Calculated properties

## CaSn3Se2S2 (No. 123)
DFT-LDA results
remark: doubtful: it includes the strain energy of another functional's geometry
energy of mixing ΔE_mix (reference states: CaSn3Se4 and CaSn3S4, both in space group Pm-3m): 17.65 meV/atom